DFT results

An F atom (in F5Mo; bonded to Mo) of the adsorbed product of the step MoF6 → MoF5* + F* on adsorbate-free Al(111) (coverage 0.91 per nm²) was studied in r2SCAN ΔSCF on r2SCAN+rVV10 geometries (remark: its lab check passed, but had no case like this; the product may have lower forms; a charge-transfer final state, so the main line may lie higher), where its Fermi-referenced F 1s XPS binding energy calibrated to a single measured peak equals 683.22 eV.
Al(C2H5)2Cl adsorbate on RuAl(100), Al-terminated was studied in detailed balance with unit sticking on r2SCAN+rVV10//rev-vdW-DF2 (remark: the same calculation in rev-vdW-DF2 missed its lab check on binding energies), where its log10(kd/s⁻¹) for desorption at 200 °C equals -3.0, its log10(kd/s⁻¹) for desorption at 300 °C equals 0.8 and its log10(kd/s⁻¹) for desorption at 400 °C equals 3.4.
Within HSEsol, Mg at the Al position in rhombohedral perovskite lanthanum aluminium oxide (in its lowest form at each charge) (remark: not checked against measurements) is found to have a (0/−1) CTL above the VBM of 0.25 eV.
An O atom (bonded to 1 In, 1 Ga and 1 Zn; 2.77 Å from the defect) at an O vacancy holding one H (charge +1; as H on metal; the missing O was bonded to 2 In, 1 Ga and 1 Zn; nearest metals Zn at 1.9 Å, In at 2.2 Å, Ga at 2.4 Å, In at 2.6 Å and Zn at 3.1 Å) in a-InGaZnO (In:Ga:Zn = 2:1:2) was studied in DFT (r2SCAN) (remark: not checked against measurements; a learned potential made the glass; without the cell's charged background, about 0.2 eV higher per unit of positive charge; with the core hole its sign may differ), where its O 1s XPS binding energy shift (initial-state approximation) referenced to the mean of all O sites in the defect-free film equals -0.07 eV and its initial-state O 1s core-level shift (CLS) from the same atom's binding energy in the pristine structure equals 0.26 eV.
Within ωB97M-V//r2SCAN+rVV10, SiCl4 on bare Ge(111)-(2×2) featuring adatoms and rest atoms (coverage 0.60 per nm², reacted: split into SiCl3 (on Ge) and Cl (on Ge), 1 Si-Cl bond opened) (remark: the same calculation in r2SCAN+rVV10 missed its lab check; other products may be lower) is found to have a ΔE_ads, reactive, from the gas phase (exothermic < 0) of -1.99 eV.
Methoxo(methyl)bis(methylcyclopentadienyl)hafnium adsorbed on H-terminated Si(100)-(2×1), one H per surface dimer atom (1.18 nm² cell) was studied in rev-vdW-DF2//r2SCAN+rVV10 (remark: not checked against measurements), where its ΔE_ads for the molecularly adsorbed state (negative = stable) equals -0.65 eV.
Interstitial Ni in wurtzite CdS [P63mc] was studied in hybrid DFT (HSE06) (remark: a lower state may be missing; this method missed its lab check on levels), where its emission FWHM at 300 K for electron capture in charge state +2 equals 0.40 eV.
the reactant complex of the gas-phase oxidative addition Ir(C2H4)Cp + HI → IrH(C2H4)CpI (singlet) was studied in ωB97X-D3(BJ), where its ΔS with respect to the free reactants at 298 K and 1 bar equals -145.0 J/(mol K) and its sum of Hirshfeld atomic charges Σq over the fragment from reactant 1 equals -0.20 e.
The reaction [C4H7O2]* + MoO2Cl2 → Cl* + [C4H7O2]MoO2Cl* at a full inhibitor layer of butanoic acid (bound by nPrCOOH + OH* → C4H7O2* + H2O; 4.5 per nm²) on amorphous Al2O3 film surface with an areal OH density of 7.2/nm² (1.11 nm² cell) was studied in rev-vdW-DF2//r2SCAN+rVV10 (remark: not checked against measurements; an unconfirmed saddle; one patch of a glass that a learned potential made; the slab has a lower form), where its transition-state energy relative to the separated reactants equals 0.94 eV and its ETS − EIS, with the adsorbed state as initial state (IS) equals 1.34 eV.
The reaction [C5H14NSi]* + HfI4 → I* + [C5H14NSi]HfI3* at a full inhibitor layer of (dimethylamino)trimethylsilane (bound by SiMe3(NMe2) → SiC5H14N* + ½ H2; 1.9 per nm²) on clean ruthenium (0001) surface (1.57 nm² cell) was studied in r2SCAN+rVV10 (remark: not checked against measurements; an unconfirmed saddle), where its transition-state energy relative to the separated reactants equals -0.01 eV and its ETS − EIS, with the adsorbed state as initial state (IS) equals 0.42 eV.
Within RPBE//rev-vdW-DF2, CH3N(C)CH2CH2N(CH)CH3 adsorbed on the Al/Ni termination of NiAl(110) (remark: the same calculation in rev-vdW-DF2 missed its lab check) is found to have a formation energy E_f with respect to gaseous CH4, NH3 and H2 of 10.00 eV.
gaseous Ta(NtBu)Br2⁻ (singlet, anion of: dibromo(tert-butylimido)tantalum) was studied in ωB97X-D3(BJ) (remark: a ground state's spin is unsure), where its vibrational zero-point energy equals 3.474 eV.
Within DFT (r2SCAN), interstitial H in amorphous In-Ga-Zn oxide (In:Ga:Zn = 2:1:3) (162-atom sample no. 3, Fermi level at the conduction band minimum, against ½H2) (remark: a learned potential made the glass; not checked against measurements) is found to have an E_form (q = +1, most stable site) of -1.16 eV and a defect formation energy at the lowest-energy site (q = -1, only the hydride counted for q = -1) of 0.73 eV.
Within r2SCAN+rVV10//rev-vdW-DF2, the (100) facet of CoSi, Co/Si-terminated, with adsorbed N(CH3)2 (1.17 nm² cell) (remark: not checked against measurements; the slab's lower magnetic state isn't used) is found to have an adsorbate formation energy, averaged over all adsorbates at 6.0/nm², with respect to CH4(g), NH3(g) and H2(g) of 1.79 eV.
ordinary Si–O bond in the vicinity of the interface of amorphous HfO2 on amorphous SiO2 (1.3 Å into the amorphous SiO2 from interface 1, total charge 0, reaction: Si-O + HF → Si-F + H-O) was studied in DFT (r2SCAN) (remark: one path at one site in one model; an end point may not be fully relaxed; the path dips below its start; not checked against measurements), where its energy of the final state relative to the initial state equals 1.19 eV.
the reaction 1/2 [Cu(iPr-amd)]2(g) + 3/2 [AlI3]2(g) + 11/2 H2(g) → CuAl2(s) + AlH2(iPr-amd)(g) + 9 HI(g) (iPr-amd: N,N'-diisopropylacetamidinate) was studied in ωB97M-V with measured sublimation enthalpies and rev-vdW-DF2's formation energy of the solid (remark: this method missed its lab check), where its ΔH_298K for the reaction equals 8.25 eV.
WS2 (5 ML, layer sequence AbA CaC AbA CaC AbA) (sites lettered from the bottom, anions in capitals) was studied in HSE06 on r2SCAN+rVV10 geometries (remark: not checked against measurements), where its average electrostatic potential at the atoms of layer 2 relative to those of layer 1 (layers numbered from the bottom) equals 54.0 mV, its average electrostatic potential at the atoms of layer 3 relative to those of layer 2 (layers numbered from the bottom) equals -48.3 mV, its average electrostatic potential at the atoms of layer 4 relative to those of layer 3 (layers numbered from the bottom) equals 48.3 mV and its average electrostatic potential at the atoms of layer 5 relative to those of layer 4 (layers numbered from the bottom) equals -54.0 mV.
Within HSE06 on r2SCAN geometries, a Ga atom (bonded to 4 O at 1.82 to 1.99 Å) in a-InGaZnO (In:Ga:Zn = 1:3:2) (defect-free, quenched sample 5) (remark: such values missed their lab check; a learned potential made the glass) is found to have a C_Q (e²qQ/h) of ⁷¹Ga of 26.3 MHz.
Within ωB97M-V/SMD//B3LYP-D4 with no outer waters, aqueous [Fe(C3H11N2)(OH)(H2O)4]³⁺ (octahedral, sextet, ligand bound by 1 amine N, protonated at amine N; ligand, in any protonation state: 1,3-diaminopropane) is found to have a net atomic charge of iron from intrinsic atomic orbitals of 1.89 e, an intrinsic atomic orbital charge on the 1,3-diaminopropane ligand of 1.19 e, an average net charge per water ligand from IAO population analysis of 0.12 e, a sum of IAO atomic charges over the OH ligand of -0.55 e, an IAO charge on the most positive H of 0.448 e and a spin population on Fe of 4.29.
the gas-phase dissociative ionization e⁻ + MoMeCl4 → MoCl4 + CH3⁺ + 2 e⁻ was studied in CCSD(T)//ωB97X-D3(BJ) (remark: not checked against measurements; some of this molecule's thresholds have a large triples correction), where its thermochemical reaction threshold ΔE(0 K) equals 10.86 eV.
dissociative ionization of gaseous VF by electron impact to give V + F⁺ + 2 e⁻ was studied in r2SCAN-D4//ωB97X-D3(BJ) (remark: not checked against measurements; a ground state's spin is unsure), where its thermochemical reaction threshold ΔE(0 K) equals 23.75 eV.
the aqueous cleavage of the Si-O bond of SiF3-OAs(OH)2 (a cluster model of arsenic-doped oxide) by acid hydrolysis with H3O⁺ (3 further explicit waters, etchant at 1 mol/L, associative path) was studied in PBE0-D3(BJ)/SMD//B3LYP-D4 (remark: this method missed its lab check; probably too high, as the hydronium must stay beside the bond), where its free energy of the pre-reaction complex with respect to the isolated reactants at 25 °C equals 30.2 kJ mol⁻¹, its relative Gibbs energy of TS1 (Si-O formation, 25 °C, separated reactants taken as zero) equals 45.8 kJ mol⁻¹, its free energy of intermediate 1 (adduct) at 25 °C with respect to the separated reactants equals 37.6 kJ mol⁻¹, its Gibbs free energy change from the isolated reactants to the second transition state (hydrogen transfer) at 25 °C equals 51.7 kJ mol⁻¹, its second-intermediate free energy referenced to the free reactants (adduct, 25 °C) equals 50.6 kJ mol⁻¹ and its G_rel of the 3rd intermediate (adduct, T = 25 °C, zero at isolated reactants) equals 41.9 kJ mol⁻¹.
Within CCSD(T)//ωB97X-D3(BJ), the gas-phase dissociative ionization e⁻ + SiH2(py) → SiH2 + pyridine⁺ + 2 e⁻ (py: pyridine) (remark: not checked against measurements) is found to have a thermochemical reaction threshold ΔE(0 K) of 10.47 eV.
Within HSE06 on r2SCAN geometries, an O atom (bonded to 1 In, 1 Ga and 2 Zn at 1.84 to 2.29 Å) in a-InGaZnO4 (defect-free, quenched sample 7) (remark: such values missed their lab check; a learned potential made the glass) is found to have an electric quadrupole coupling constant C_Q of the O-17 nucleus of -2.78 MHz.
S solute atom in the [001]-tilt Σ5 (310) symmetric grain boundary of bcc Mo (most stable site, one solute atom per 0.78 nm²) was studied in DFT (r2SCAN), where its nearest Mo neighbor distance of the S solute equals 2.33 angstrom, its Bader charge of the S solute equals -1.32 e and its S solute Voronoi volume equals 12.0 Å3.
the gas-phase reaction Ru(tfac)3 → Ru(tfac)2 + tfac (tfac: trifluoroacetylacetonato) was studied in ωB97M(2)//PBE0-D3(BJ) (remark: not checked against measurements), where its bond dissociation enthalpy at 298 K equals 352.8 kJ mol⁻¹.
Al0.67Sc0.33N:Be,O (rock salt, Be cation fraction 8.33%, O anion fraction 8.33%) (stress-free, one quasi-random Al28Sc16Be4N44O4 cell) was studied in r2SCAN+rVV10, where its effective coordination number (ECN) of N equals 5.3, its mean bond length of nitrogen atoms equals 2.050 angstrom, its effective coordination number (ECN) of O equals 4.4 and its mean bond length of oxygen atoms equals 2.070 angstrom.
Within r2SCAN+rVV10, bis(ethylcyclopentadienyl)ruthenium adsorbed on a full inhibitor layer of bis(dimethylamino)dimethylsilane (bound by SiMe2(NMe2)2 + H* → SiC4H12N* + C2H7N; 1.7 per nm²) on amorphous HfO2 film surface with an areal OH density of 6.7/nm² (1.19 nm² cell) (remark: one patch of a glass that a learned potential made) is found to have a shortest H–Hf distance between the molecule and the surface (H in the molecule, Hf in the surface) of 3.22 angstrom, a height of the precursor Ru atom above the topmost heavy atom of the undisturbed layer of 0.8 angstrom and an adsorbate net charge from Bader analysis of 0.01 e.
interstitial H in a stack of orthorhombic Hf0.5Zr0.5O2 between TiN(111) electrodes with 5.6 more O per nm² (2.6 Å inside the electrode from interface 1, 6.3×10¹³ per cm²) was studied in DFT-PBEsol (remark: one site in one model), where its Bader charge on H equals -0.37 e.
a neutral Ba atom interacting with a neutral Re atom in vacuum (lowest electronic state found, relative to the separate atoms) was studied in scalar-relativistic LDA (remark: not checked against measurements), where its potential energy of interaction with the atoms 0.9 Å apart equals 502.3 eV, its potential energy of interaction with the atoms 1 Å apart equals 314.8 eV and its potential energy of interaction with the atoms 1.1 Å apart equals 198.8 eV.
Within RPBE on rescaled r2SCAN geometries, a free-standing 0.84 nm thick (001) film of NiSi [Pnma] (12 atomic layers, both faces Si-terminated and cut 0.59 Å above the next Ni layer) (remark: not checked against measurements) is found to have an excess energy with respect to bulk at 0 K of 0.308 eV per atom and an excess energy per unit nominal surface area at 0 K of 1.68 J/m2.
Within DFT (r2SCAN), an O vacancy–Cl complex near the amorphous Al2O3/bixbyite In2O3(001) interface (4.7 Å into the bixbyite In2O3 from interface 1) (remark: one site in one model; not checked against measurements) is found to have a ΔE_pass (vs. molecular Cl2, EF at bixbyite In2O3 midgap, negative if exothermic) of -0.61 eV and a passivation reaction energy (negative if exothermic) from HCl, releasing 1/2 H2 (Fermi level at mid-gap of bixbyite In2O3) of 0.35 eV.